| Compound | Symmetry | lab value | Method | Result |
|---|---|---|---|---|
| SnP | P-3m1 | SnP (hexagonal): density 4.98 g/cm³ (298 K) | r2SCAN | density 4.89 g/cm³; energy above competing phases 60 meV/atom; cohesive energy 3.32 eV/atom; states at Fermi level 0.16 per eV per atom |
| orthorhombic Y2WO6 (yttrium oxytungstate) | P212121 | Y2WO6 (P21/m): density 6630 kg/m³ | r2SCAN | density 6.50 g/cm³; energy above competing phases 16 meV/atom; cohesive energy 7.00 eV/atom |
| vacancy-ordered double perovskite Rb2TiCl6 | Fm-3m | density 2.92 g/cm³ (298 K) | r2SCAN+rVV10 | density 3.00 g/cm³; energy above competing phases -123 meV/atom; cohesive energy 3.80 eV/atom |
| CsK2P | P-3m1 | - | r2SCAN+rVV10 | density 2.69 g/cm³; energy above competing phases 1 meV/atom; cohesive energy 1.90 eV/atom |
| tetragonal Nb1 O6 Sr2 V1 | I4/m | - | r2SCAN+U | density 5.54 g/cm³; energy above competing phases -67 meV/atom |
| orthorhombic CsPbF3 (cesium lead fluoride) | Ima2 | CsPbF3 (Pm-3m): density 6 g/cm³ | r2SCAN+rVV10 | density 6.29 g/cm³; energy above competing phases 39 meV/atom; cohesive energy 4.02 eV/atom |
| BaNi2Ge2 | I4/mmm | - | r2SCAN | density 6.54 g/cm³; energy above competing phases 32 meV/atom; cohesive energy 4.31 eV/atom; states at Fermi level 0.52 per eV per atom |
| rhombohedral Ga1 O2 Pd1 | R-3m | - | r2SCAN | density 7.66 g/cm³; energy above competing phases 21 meV/atom; cohesive energy 4.58 eV/atom; states at Fermi level 0.11 per eV per atom |